Computed values

[perturbation theory (r2SCAN)] β-potassium silanide: electronic permittivity, as AMSET was given it = 3.8
[perturbation theory (r2SCAN)] SiTeS (P21/c): electronic permittivity, as AMSET was given it = 5.7
[perturbation theory (r2SCAN)] hexagonal antiperovskite Ba3BiN: electronic permittivity, as AMSET was given it = 9.7
[perturbation theory (r2SCAN)] Ba3Sn2P4 (P2_1/c): electronic permittivity, as AMSET was given it = 8.9
[perturbation theory (r2SCAN)] LaGaSe2 (R-3m), temperature: 300, bands: hse06, carriers: electrons, doping: 19: electronic permittivity, as AMSET was given it = 8.2
[perturbation theory (r2SCAN)] Rb2Sn2O3 (R-3m): electronic permittivity, as AMSET was given it = 4.6
[perturbation theory (r2SCAN)] Cu4CdZnSn2S8 (P-42m): electronic permittivity, as AMSET was given it = 9.7
[perturbation theory (r2SCAN)] MgCdZn2Te4 (I-4), temperature: 900, bands: hse06, carriers: electrons, doping: 19: electronic permittivity, as AMSET was given it = 6.9
[perturbation theory (r2SCAN)] ordered Mg0.2Zn0.8S (I-4), temperature: 600, bands: hse06, carriers: electrons, doping: 19: electronic permittivity, as AMSET was given it = 5.0
[perturbation theory (r2SCAN)] chalcopyrite silver aluminum sulfide, temperature: 600, bands: hse06, carriers: holes, doping: 19: electronic permittivity, as AMSET was given it = 5.3
[perturbation theory (r2SCAN)] ordered Ga0.5Al0.5Sb (P-4m2): electronic permittivity, as AMSET was given it = 12.4
[perturbation theory (r2SCAN)] KCu2NbSe4 (Ama2): electronic permittivity, as AMSET was given it = 5.7
[perturbation theory (r2SCAN)] Sc2O2S (scandium oxysulfide) (P6_3/mmc): electronic permittivity, as AMSET was given it = 5.8
[perturbation theory (r2SCAN)] schafarzikite-type zinc antimonite: electronic permittivity, as AMSET was given it = 4.5
[perturbation theory (r2SCAN)] Al8SbAs7 (F-43m): electronic permittivity, as AMSET was given it = 8.5
[perturbation theory (r2SCAN)] Tl3TaSe4 (I-43m): electronic permittivity, as AMSET was given it = 7.2
[perturbation theory (r2SCAN)] InTe (P63/mmc), temperature: 600, bands: hse06, carriers: holes, doping: 19: electronic permittivity, as AMSET was given it = 8.3
[perturbation theory (r2SCAN)] Cu2MgGeSe4 (I-42m): electronic permittivity, as AMSET was given it = 9.4
[perturbation theory (r2SCAN)] MgHgCd2Se4 (I-42m): electronic permittivity, as AMSET was given it = 6.5
[perturbation theory (r2SCAN)] BiAsTe3 (P21/m): electronic permittivity, as AMSET was given it = 25.1
[perturbation theory (r2SCAN)] ordered Sc2Se0.5S2.5 (C2/m): electronic permittivity, as AMSET was given it = 7.3
[perturbation theory (r2SCAN)] K2MoO4 (potassium molybdate) (C2/m): electronic permittivity, as AMSET was given it = 2.6
[perturbation theory (r2SCAN)] AgZn2InS4 (Pmn2_1), temperature: 900, bands: hse06, carriers: holes, doping: 19: electronic permittivity, as AMSET was given it = 5.9
[perturbation theory (r2SCAN)] BiSe2 (bismuth diselenide) (C2/m): electronic permittivity, as AMSET was given it = 15.0